First-principles data

With r2SCAN meta-GGA, we obtain for BaZnSe₂ (space group Cmc2₁) a ΔEf of -1.6 eV per atom.
With r2SCAN meta-GGA, we obtain for SrYRh₄ (space group F4̄3m) a ΔEf of -0.5 eV per atom.
With r2SCAN meta-GGA, we obtain for NaZnInTe₃ (space group Cc) a ΔEf of -0.7 eV per atom.
With r2SCAN+rVV10, we obtain for ditellurium iodide (space group P4/mmm) a ΔEf of 0.1 eV per atom.